Simulation summary

V5C2 in P-1
functional: DFT (r2SCAN)
mean atomic volume: 11.3 Å³/atom